1. Nb8Ti [I4/mmm], -1.2% biaxial strain in the (100) plane: hybrid DFT (HSE06) calculated band gap 0.00 eV
2. Cd2SSe [P3m1]: HSE06@PBE calculated band gap 1.51 eV